## adsorbed Si2Cl6 on bare Ru(0001), molecular adsorption, coverage 0.99 nm⁻²
r2SCAN+rVV10 results
remark: this method missed its lab check; at best metastable, as a reacted form is lower in r2SCAN+rVV10
ΔE_ads (negative means binding): -0.93 eV

## SO2 adsorbed on Si(100)-(2×1), with one H on each dimer atom, coverage 0.85 per nm², intact
r2SCAN+rVV10 results
remark: not checked against measurements; at best metastable, as a reacted form is lower in r2SCAN+rVV10
ΔE_ads (negative means binding): -0.25 eV

## HCl on CO-precovered Rh(111) (7.9 CO/nm²), cell cross-section 1.01 nm^2
r2SCAN+rVV10//rev-vdW-DF2 results
remark: the same calculation in rev-vdW-DF2 missed its lab check on clean surfaces; the slab's lower magnetic state isn't used
binding energy to the surface (negative if bound): -0.46 eV
adsorption energy penalty vs. the clean surface (positive = weaker binding): -0.01 eV

## CO2/AlN(0001) with NH2 and NH3 on the top-layer Al atoms in a 3:1 ratio, molecular adsorption, coverage 1.00 nm⁻²
r2SCAN+rVV10 results
remark: not checked against measurements; the slab has an unscreened polarization field; at best metastable, as a reacted form is lower in r2SCAN+rVV10
ΔE_ads (negative means binding): -0.25 eV

## adsorbed MoO2Cl2 on clean Pnma NiSi(010), with b the shortest cell edge, molecular adsorption, coverage 0.89 nm⁻²
r2SCAN+rVV10 results
remark: not checked against measurements; the thin slab distorts; the surface is metastable, as it has a lower form
ΔE_ads (negative means binding): -3.96 eV

## InMe3 adsorbed on Ge(100)-(2×1), with one H on each dimer atom, coverage 0.78 per nm², intact
HSE06-D3//r2SCAN+rVV10 results
remark: not checked against measurements; at best metastable, as a reacted form is lower in r2SCAN+rVV10
ΔE_ads (negative means binding): -0.69 eV

## AlMe3 adsorbed on bare NiAl(110), coverage 1.08 per nm², intact
rev-vdW-DF2 results
remark: the same calculation in r2SCAN+rVV10 missed its lab check; counts from the monomer, though the vapour can be largely dimers
ΔE_ads (negative means binding): -0.90 eV

## NH2 adsorbed on bare rutile TiO2(110), coverage 0.87 per nm², intact
ωB97M-V//r2SCAN+rVV10 results
remark: not checked against measurements; depends on the slab's thickness
ΔE_ads (negative means binding): -1.23 eV

## butanal adsorbed on α-cristobalite SiO2(101) with 4.9 single silanols per nm², molecular adsorption, coverage 0.61 nm⁻²
RPBE-D3//r2SCAN+rVV10 results
remark: the same calculation in r2SCAN+rVV10 missed its lab check; at best metastable, as a reacted form is lower in r2SCAN+rVV10
ΔE_ads (negative means binding): -0.75 eV

## Si2H6 adsorbed on a free monolayer of MoS2, with one top S in 16 missing, coverage 0.72 per nm², intact
RPBE-D3//r2SCAN+rVV10 results
remark: not checked against measurements; at best metastable, as a reacted form is lower in r2SCAN+rVV10
ΔE_ads (negative means binding): -0.40 eV

## ZnEt2 adsorbed on Si0.5Ge0.5(100)-(2×1), with one Cl on each dimer atom, molecular adsorption, coverage 0.82 nm⁻²
HSE06-D3//r2SCAN+rVV10 results
remark: not checked against measurements; one random arrangement of the alloy; at best metastable, as a reacted form is lower in r2SCAN+rVV10
ΔE_ads (negative means binding): -0.46 eV

## SiMe2(NMe2)2 adsorbed on β-Si3N4(0001) with 6.0 NH2 and 6.0 NH per nm², molecular adsorption, coverage 0.67 nm⁻²
HSE06-D3//r2SCAN+rVV10 results
remark: not checked against measurements
ΔE_ads (negative means binding): -0.66 eV

## Zn(N(CH3)2)(C2H5) adsorbed on W(110)
r2SCAN+rVV10//rev-vdW-DF2 results
remark: the same calculation in rev-vdW-DF2 missed its lab check; some starts fell apart, so it may be short-lived
binding energy to the surface (negative if bound): -3.20 eV
formation energy relative to Zn(s), CH4(g), NH3(g) and H2(g): 1.86 eV

## MoO2Cl2 adsorbed on Si-terminated tetragonal MoSi2(112) precovered with 7.3 H per nm², 1.24 nm² cell
optB88-vdW//rev-vdW-DF2 results
remark: the same calculation in rev-vdW-DF2 missed its lab check on clean surfaces; the surface itself rearranges; the layer rearranges into a higher form than its reference, and a lower one may exist; an adsorbed state may be short-lived; it may split as it lands
binding energy to the surface (negative if bound): -2.59 eV
adsorption energy penalty vs. the clean surface (positive = weaker binding): 0.43 eV

## MeOH adsorbed on fluorinated bixbyite In2O3(111), with 3.4 bridging F per nm², coverage 0.56 per nm², intact
rev-vdW-DF2//r2SCAN+rVV10 results
remark: not checked against measurements
ΔE_ads (negative means binding): -1.15 eV

## MeNH2 adsorbed on hydroxylated monoclinic ZrO2(-111), with 4.5 bridging OH per nm², molecular adsorption, coverage 0.75 nm⁻²
RPA@PBEsol//r2SCAN+rVV10 results
remark: not checked against measurements; a bond of the surface opens
ΔE_ads (negative means binding): -1.25 eV

## AlHMe2 adsorbed on bare RuAl(110), molecular adsorption, coverage 1.00 nm⁻²
r2SCAN+rVV10 results
remark: this method missed its lab check; partly dissociated, with a bond stretched by over 18%; counts from the monomer, though the vapour can be largely dimers; at best metastable, as a reacted form is lower in r2SCAN+rVV10
ΔE_ads (negative means binding): -2.87 eV

## H adatom on clean GaP(110), adsorbate density 0.80 nm^-2
r2SCAN+rVV10 results
remark: this method missed its lab check; the gap nearly closes, so it's sensitive to the cell and method
ΔE_ads (negative means binding): -1.74 eV
binding energy relative to ½ H2 (negative = more stable than ½ H2): 0.59 eV

## MoH2Cp2 adsorbed on Mo(110) precovered with 4.6 H per nm², 1.75 nm² cell
RPBE//rev-vdW-DF2 results
remark: the same calculation in rev-vdW-DF2 missed its lab check on clean surfaces
binding energy to the surface (negative if bound): -2.25 eV

## CH2CHOH adsorbed on Cu(111)
RPBE//rev-vdW-DF2 results
remark: the same calculation in rev-vdW-DF2 missed its lab check
binding energy to the surface (negative if bound): 0.23 eV
formation energy relative to CH4(g), H2O(g) and H2(g): 3.39 eV

## HMe-amd adsorbed on Si-terminated MnP-type RhSi(011) (axes b < a < c), HMe-amd: N,N'-dimethylacetamidine
RPBE//rev-vdW-DF2 results
remark: the same calculation in rev-vdW-DF2 missed its lab check
binding energy to the surface (negative if bound): -1.05 eV
formation energy relative to CH4(g), NH3(g) and H2(g): 4.27 eV

## SiHMe3 adsorbed on a free sheet of graphene, molecular adsorption, coverage 0.77 nm⁻²
rev-vdW-DF2//r2SCAN+rVV10 results
remark: not checked against measurements
ΔE_ads (negative means binding): -0.33 eV

## HCHO on CH-precovered Ir(111) (3.9 CH/nm²), cell cross-section 1.03 nm^2
RPBE//rev-vdW-DF2 results
remark: the same calculation in rev-vdW-DF2 missed its lab check on clean surfaces
binding energy to the surface (negative if bound): -0.05 eV

## H2S adsorbed on the hydroxylated bixbyite Y2O3 (111) surface (3.1 bridging OH nm⁻²), molecular adsorption, coverage 0.52 nm⁻²
HSE06-D3//r2SCAN+rVV10 results
remark: not checked against measurements; at best metastable, as a reacted form is lower in r2SCAN+rVV10
ΔE_ads (negative means binding): -0.73 eV

## HfCp(NMe2)3 adsorbed on fluorinated monoclinic HfO2(-111), with 18.3 F per nm², molecular adsorption, coverage 0.76 nm⁻²
ωB97M-V//r2SCAN+rVV10 results
remark: not checked against measurements; the surface is metastable, as it has a lower form; a bond of the surface opens
ΔE_ads (negative means binding): -1.85 eV

## SeEt2 adsorbed on hydroxylated α-Al2O3(0001), with 15.3 bridging OH per nm², molecular adsorption, coverage 0.73 nm⁻²
ωB97M-V//r2SCAN+rVV10 results
remark: not checked against measurements
ΔE_ads (negative means binding): -0.73 eV

## aniline adsorbed on hydroxylated β-Ga2O3(010), with 5.8 terminal OH and 5.8 bridging OH per nm², molecular adsorption, coverage 0.73 nm⁻²
rev-vdW-DF2//r2SCAN+rVV10 results
remark: not checked against measurements
ΔE_ads (negative means binding): -1.02 eV

## ZnMe2 adsorbed on bare C54-TiSi2(001), coverage 0.64 per nm², intact
rev-vdW-DF2 results
remark: not checked against measurements; the thin slab distorts; the surface is metastable, as it has a lower form
ΔE_ads (negative means binding): -1.71 eV

## SiCl3CH3 adsorbate on CoSi2(111), Si-terminated
RPBE//rev-vdW-DF2 results
remark: the same calculation in rev-vdW-DF2 missed its lab check
binding energy to the surface (negative if bound): 0.21 eV
formation energy relative to CH4(g), SiH4(g), HCl(g) and H2(g): -1.75 eV

## COS adsorbed on bare cubic TaN(100), distorted, coverage 0.65 per nm², intact
r2SCAN+rVV10 results
remark: this method missed its lab check; the thin slab distorts; the surface is metastable, as it has a lower form; a bond of the surface opens
ΔE_ads (negative means binding): -2.81 eV

## SiCl4 on the Si-terminated IrSi(011) surface (axes b < a < c)
RPBE//rev-vdW-DF2 results
remark: the same calculation in rev-vdW-DF2 missed its lab check
binding energy to the surface (negative if bound): 0.28 eV
formation energy relative to HCl(g), SiH4(g) and H2(g): -2.47 eV

## (benzene)(1,3-cyclohexadiene)ruthenium adsorbed on TiN(111), with a full layer of O in the places of the next N, coverage 1.08 per nm², intact
rev-vdW-DF2 results
remark: not checked against measurements; an idealized termination; a bond of the surface opens
ΔE_ads (negative means binding): -0.66 eV